DFT results

PdZrAs2 (P4/nmm, tetragonal), (101) face, 14.2 Å slab by DFT-PBEsol => surface formation energy 1.30 J/m^2